Computed values

1. rhombohedral Fe₅Co₂Ni (space group R3m): PET-OMat-S (machine-learned potential) (remark: without LO-TO splitting) highest optical phonon frequency at Γ 271 1/cm
2. tetragonal IrPd (space group I4₁/amd), on the lattice of IrNi: r2SCAN meta-GGA computed band gap 0.00 eV
3. trigonal RbIrSbO₆ (space group P312), +1.8% shear strain between [11-20] and [0001]: vdW-DF-C09 DOS near EF (about ±0.2 eV) 0.693 states/eV per atom, spin polarization near the Fermi level 34.19 %, maximum site-projected spin moment 0.661 μB
4. orthorhombic Cr₃Fe (space group Cmcm): DFT (PBEsol) density 8.033 g/cm^3, average distance from each atom to its closest neighbor 2.392 angstrom, lattice constant a 5.604 angstrom, cell parameter along the b axis 7.917 angstrom, cell length c 3.948 angstrom, average distance from the Fe site to its 14 nearest neighbors 2.579 angstrom
5. CsNpCuS3 (space group Cmcm), +3% uniaxial strain along [010], other dimensions held: DFT (PBEsol) average distance from each atom to its closest neighbor 2.560 angstrom, shortest bond length from S to its first coordination sphere 2.276 angstrom, maximum distance from S to its first-shell neighbors 2.649 angstrom
6. tetragonal TaRu (space group P4/mmm): HSE06 hybrid DFT DOS near EF (about ±0.2 eV) 0.662 states/eV per atom, mean Fermi velocity ⟨vF⟩ 7.544 10⁵ m/s
7. orthorhombic LaLuAl₂O₆ (space group Imm2): MACE-MPA-0 (machine-learned potential) enthalpy of formation -3.45 eV/atom
8. cubic GeSnO₃ (space group Pm3̄m): r2SCAN meta-GGA enthalpy of formation -1.10 eV/atom